DFT results

Compound; Case; Method; Remark; Energy of the initial state relative to the neutral dangling bond alone, H2 in the gas and a hole at the valence edge of Si0.75Ge0.25 [eV]; Energy of the final state relative to the neutral dangling bond alone, H2 in the gas and a hole at the valence edge of Si0.75Ge0.25 [eV]
Si dangling bond (Si₂O back-bonds) near the interface of SiO₂ with Si₀.₇₅Ge₀.₂₅(001) strained to the Si lattice; 0.7 Å into the Si0.75Ge0.25 from interface 2, total charge +1, reaction: among the atoms of Si-H + H on an anion, a step that breaks O-H and forms H-H; DFT-r2SCAN; "one path at one site in one model; the H2 is bound to the site; the same calculation in HSE06 missed its lab check"; 0.31; 0.39